Calculated properties

Task: estimate the HSE06 on r2SCAN geometries result for substitutional Mg on the Ga site at the Sb-core 30° Shockley partial in gallium(III) antimonide (space group F-43m, no. 216) (Burgers vector 1/6⟨112⟩, line along ⟨110⟩, glide plane (111), core structure: glide set, with its core atoms paired along the line, one defect per 17.3 Å of line) (remark: the same calculation in r2SCAN missed its lab check in Si; includes the potential of a charged line, which depends on the cell; an electronic state is unsure).
Answer: binding energy to the dislocation (positive if they attract, Fermi level 0.1 eV above the valence band) 0.48 eV and binding energy to the dislocation (positive if they attract, Fermi level 0.65 eV above the valence band) 0.48 eV

Task: estimate the PBEsol result for Ca segregated at the Σ5 (310)[001] symmetric tilt grain boundary in fcc Cu (one solute atom per 0.81 nm²) (remark: the same calculation in r2SCAN missed its lab check).
Answer: segregation energy from a substitutional site in bulk Cu (negative if bound) (most stable site) -2.05 eV

Task: estimate the ωB97M-V//r2SCAN+rVV10 result for the reaction Al(tfac)* + 2 F* → AlF2(tfac)(g) (tfac = trifluoroacetylacetonate) at the added Al atom (originally bonded to 5 F) on α-AlF3(01-12) plus one AlF3 unit (1.92 nm² cell) (remark: not checked against measurements; a state may be metastable).
Answer: desorption energy of the etch product 2.89 eV

Q: What does HSE06 give for an interstitial O2 molecule in a-InGaZnO of composition In:Ga:Zn = 2:1:3 (mean over sites beside voids) (remark: a learned potential made the glass; not checked against measurements, and a related check on crystals missed)?
A: The effective correlation energy U is 0.12 eV.

Q: What does rev-vdW-DF2 give for F diffusion into the Ni/Si-terminated NiSi(111) surface (axes b < a < c, the most weakly bound atom of an adsorbed layer of 10.4 F atoms/nm² (8 per cell), with the others left on the surface, from its most stable site on the surface to that up to 2.15 Å deep) (remark: not checked against measurements; metastable, as a structure with a displaced host atom lies lower; the saddle leads to a state with another adatom moved)?
A: The overall barrier (without zero-point energy) is 3.26 eV and the zero-point correction to the barrier is -0.02 eV.

Task: estimate the r2SCAN ΔSCF result for an O atom (bonded to 1 Si at 1.64 Å and 2 Hf at 2.08 to 2.20 Å; bonded to the added Si; 4.3 Å into the amorphous HfO2 from the electrode's outer plane) at Si on Hf's site (3.0 Å into the amorphous HfO2 from the electrode's outer plane) in a stack of amorphous HfO2 between TaN(001) electrodes with 4.8 more O per nm² (remark: atoms' shifts narrowly missed their lab check; one small model of the interface; the stack has a lower, rebuilt form; includes a wider rearrangement of the stack).
Answer: core-level O 1s binding-energy shift (relative to the same atom without the defect) 1.06 eV

Task: estimate the LDA on r2SCAN+rVV10 geometries result for a free-standing (111) slab of polar orthorhombic (Pca21) HfO2 with 6 cation layers (polar axis c, with 1 × (OH⁻ added on the positive face and H⁺ added on the negative face), doped with 2 N for O and 1 O vacancy per 45 Å² cell, dopants in the outermost cation layer at the polarization's positive face) (remark: not checked against measurements; includes a lasting rearrangement of the host).
Answer: solution energy (taking up NH3 and giving off H2O) 2.135 eV per N

Task: estimate the r2SCAN molecular dynamics result for one impact of a neutral 5 eV H atom on Cl-modified Si(100) (10.2 Cl nm⁻² added to the bare p(2×2) buckled-dimer reconstruction) (incident along the normal, aimed at a point 0.1 Å from the highest Si atom, on a line that passes 1.85 Å from Cl 1.0 Å above the top and 0.10 Å from Si at the top, slab at 0 K) (remark: not checked against measurements; one trajectory, not a mean).
Answer: number of the slab's bonds left broken 0.00

Q: What does RPBE on r2SCAN geometries give for an added Ir atom in a-Ta36Si14N50 (relaxed from the largest voids, mean over sites) (remark: the same calculation in r2SCAN missed its lab check; a learned potential made the glass; the glass settled further at some sites; an estimate, as the glass settled further at some sites; single hops understate the barrier to diffusion)?
A: The solution energy at the easiest hop's saddle (against bulk Ir) is 2.23 eV.

Task: estimate the r2SCAN+rVV10//rev-vdW-DF2 result for the reaction CH3OH* → CH3O* + H* on Mo(110) with 1.1 toluene per nm² preadsorbed (1.75 nm² cell) (remark: not checked against measurements).
Answer: reaction energy (each species adsorbed separately) -1.75 eV

Q: What does rev-vdW-DF2 give for an AlCl3 adsorbate on Al-terminated RuAl(100) bearing 5.6 Cl atoms nm⁻² (1.07 nm² cell) (remark: this method missed its lab check on clean surfaces; the search may have missed a lower arrangement of the layer)?
A: The adsorption energy (negative if bound) is -2.05 eV and the change in adsorption energy from the clean surface (positive if weaker) is 0.49 eV.

Q: What does ωB97X-D3(BJ) give for the Al(CH3)2Cl + PH3 → Al(CH3)(PH2)Cl + CH4 protolysis transition state in the gas phase (singlet path)?
A: The Al-C distance (breaking bond) is 2.08 Å, the Al-C Mayer bond order (breaking bond) is 0.70, the H-P distance (breaking bond) is 1.78 Å, the H-P Mayer bond order (breaking bond) is 0.44, the Al-P distance (forming bond) is 2.47 Å and the Al-P Mayer bond order (forming bond) is 0.58.

Q: What does r2SCAN-D4//ωB97X-D3(BJ) give for gas-phase dissociative electron capture by TaCl3(OH) producing the rearrangement ion [TaCl2(OH)]⁻ and a free Cl atom (remark: not checked against measurements)?
A: The thermochemical threshold energy at 0 K is 3.54 eV.

Q: What does r2SCAN on HSE06 geometries give for an interstitial vanadium atom in zinc-blende GeSi (space group F-43m, no. 216) (an ordered alloy, charge +1, spin 2, about Td symmetry, nucleus: Ge with 4 Si at 2.40 to 2.46 Å and 1 V at 2.81 Å, 2.81 Å from the atom with the most spin, mean of 6 alike) (remark: the ground state is unsure; a mean over unlike nuclei or directions; the isotropic part lacks core polarization)?
A: The isotropic ⁷³Ge hyperfine coupling a is 0.84 MHz and the axial ⁷³Ge hyperfine coupling b (A∥ = a + 2b) is -1.06 MHz.

Task: estimate the r2SCAN+rVV10 result for a single Cu adatom on bare Ge(100), with buckled dimers (p(2×2)) (unreacted with the surface) (remark: this method missed its lab check; an atom lies within the surface).
Answer: binding energy against the free atom (positive if bound) 3.45 eV

Task: estimate the r2SCAN+rVV10 result for a 3-atom In cluster on TiN(111), with a full layer of F in the places of the next N (lowest flat-lying form) (remark: an idealized termination).
Answer: shortest In-In distance within the cluster 3.11 Å, shortest distance to a surface F atom 2.56 Å, net Bader charge on the cluster 0.83 e, net Hirshfeld spin moment on the cluster 0.0 μB and adhesion energy against the free cluster frozen in this shape (positive if bound) 0.97 eV